Computed values

At the DFT-r2SCAN level, Au1 Sn1 Sr1 Zn2 [I4mm, No. 107] shows a field gradient Vzz (Au) of -3.78 ×10²¹ V/m² and a field gradient's asymmetry (Au) of 0.00. According to DFT-r2SCAN, Ag2 Ba6 Pt1 Rh1 [P21/c, No. 14] has a field gradient Vzz (Pt) of -3.06 ×10²¹ V/m² and a field gradient's asymmetry (Pt) of 0.62. According to DFT-r2SCAN, Au2 La1 Ni3 [P6/mmm, No. 191] has a field gradient Vzz (Au) of -32.8 ×10²¹ V/m², a field gradient's asymmetry (Au) of 0.00, a quadrupole coupling size (Au) of 434 MHz and a highest NQR line (Au) of 217 MHz. At the DFT-r2SCAN level, B2 Hf2 Ir1 [P4/mbm, No. 127] shows a field gradient Vzz (Hf) of 5.48 ×10²¹ V/m², a field gradient's asymmetry (Hf) of 0.95, a quadrupole coupling size (Hf) of 447 MHz, a highest NQR line (Hf) of 86.4 MHz, a field gradient Vzz (Ir) of 8.76 ×10²¹ V/m² and a field gradient's asymmetry (Ir) of 0.00. At the DFT-r2SCAN level, Au1 Ge3 Sc3 [C2/m, No. 12] shows a field gradient Vzz (Au) of 12.5 ×10²¹ V/m², a field gradient's asymmetry (Au) of 0.25, a quadrupole coupling size (Au) of 165 MHz and a highest NQR line (Au) of 83.3 MHz. According to DFT-r2SCAN, Au1 Bi3 Pd6 [C2/m, No. 12] has a field gradient Vzz (Au) of -24.1 ×10²¹ V/m², a field gradient's asymmetry (Au) of 0.76, a quadrupole coupling size (Au) of 319 MHz and a highest NQR line (Au) of 174 MHz. At the DFT-r2SCAN level, Pt1 Ru1 Ta2 [I4/mmm, No. 139] shows a field gradient Vzz (Ta) of 2.07 ×10²¹ V/m², a quadrupole coupling size (Ta) of 159 MHz, a highest NQR line (Ta) of 34.1 MHz and a field gradient Vzz (Ru) of -0.67 ×10²¹ V/m². At the r²SCAN+U level, CuIrAsO6 [C2/c] shows a field gradient Vzz (Ir) of 8.80 ×10²¹ V/m² and a field gradient's asymmetry (Ir) of 0.26. According to DFT-r2SCAN, Ir6 Rh1 Ti1 [Fm-3m, No. 225] has a field gradient Vzz (Ir) of 8.02 ×10²¹ V/m², a field gradient's asymmetry (Ir) of 0.15, a quadrupole coupling size (Ir) of 158 MHz and a highest NQR line (Ir) of 79.4 MHz. According to DFT-r2SCAN, HgGa2SeS3 [P1] has a field gradient Vzz (Hg) of 7.99 ×10²¹ V/m², a field gradient's asymmetry (Hg) of 0.54, a quadrupole coupling size (Hg) of 74.8 MHz and a highest NQR line (Hg) of 39.2 MHz. At the DFT-r2SCAN level, Cu1 Ir2 Mg1 Sc4 [R-3m, No. 166] shows a field gradient Vzz (Ir) of -1.40 ×10²¹ V/m² and a field gradient's asymmetry (Ir) of 0.00. At the DFT-r2SCAN level, Ag1 Pt2 V1 [P4/mmm, No. 123] shows a field gradient Vzz (Ag) of 0.17 ×10²¹ V/m² and a field gradient's asymmetry (Ag) of 0.27. According to DFT-r2SCAN, B1 Pt6 Y2 [R-3m, No. 166] has a field gradient Vzz (Pt) of -12.9 ×10²¹ V/m² and a field gradient's asymmetry (Pt) of 0.58. At the DFT-r2SCAN level, Au1 Cu1 Ga1 [I4mm, No. 107] shows a field gradient Vzz (Au) of -20.1 ×10²¹ V/m² and a field gradient's asymmetry (Au) of 0.00. At the DFT-r2SCAN level, Ca1 Ir4 Zr1 [F-43m, No. 216] shows a field gradient Vzz (Ir) of -21.4 ×10²¹ V/m², a field gradient's asymmetry (Ir) of 0.00, a quadrupole coupling size (Ir) of 423 MHz and a highest NQR line (Ir) of 211 MHz. At the DFT-r2SCAN level, Co1 Ir1 Zr3 [C2/m, No. 12] shows a field gradient Vzz (Ir) of 19.5 ×10²¹ V/m² and a field gradient's asymmetry (Ir) of 0.33. According to DFT-r2SCAN, Ca4 Ir1 Zn3 [Pmm2, No. 25] has a field gradient Vzz (Ir) of 11.4 ×10²¹ V/m², a field gradient's asymmetry (Ir) of 0.83, a quadrupole coupling size (Ir) of 224 MHz and a highest NQR line (Ir) of 124 MHz. At the r²SCAN+rVV10 level, AuSb2Te [R-3m] shows a field gradient Vzz (Au) of 6.34 ×10²¹ V/m², a field gradient's asymmetry (Au) of 0.00, a quadrupole coupling size (Au) of 83.9 MHz and a highest NQR line (Au) of 41.9 MHz. According to r²SCAN+rVV10, Cl5 K1 N1 O1 Os1 [P21/m, No. 11] has a field gradient Vzz (Os) of -27.6 ×10²¹ V/m² and a field gradient's asymmetry (Os) of 0.01. At the DFT-r2SCAN level, Ir1 P4 Si4 [P1, No. 1] shows a field gradient Vzz (Ir) of -4.73 ×10²¹ V/m², a field gradient's asymmetry (Ir) of 0.66, a quadrupole coupling size (Ir) of 93.3 MHz and a highest NQR line (Ir) of 50.0 MHz. According to DFT-r2SCAN, Pt1 Y2 Zn2 [C2/m, No. 12] has a field gradient Vzz (Pt) of -20.0 ×10²¹ V/m² and a field gradient's asymmetry (Pt) of 0.18. According to DFT-r2SCAN, Co4 Pd1 Pt4 [I4/mmm, No. 139] has a field gradient Vzz (Pt) of -6.07 ×10²¹ V/m² and a field gradient's asymmetry (Pt) of 0.44. According to DFT-r2SCAN, In1 Pd1 Sr3 [C2/m, No. 12] has a field gradient Vzz (Pd) of 7.44 ×10²¹ V/m², a field gradient's asymmetry (Pd) of 0.14, a quadrupole coupling size (Pd) of 119 MHz, a highest NQR line (Pd) of 35.5 MHz, a field gradient Vzz (In) of -11.4 ×10²¹ V/m² and a field gradient's asymmetry (In) of 0.47. According to r²SCAN+rVV10, Bi2 C1 La6 [Fm-3m, No. 225] has a field gradient Vzz (La) of -11.3 ×10²¹ V/m², a quadrupole coupling size (La) of 56.3 MHz and a highest NQR line (La) of 12.1 MHz.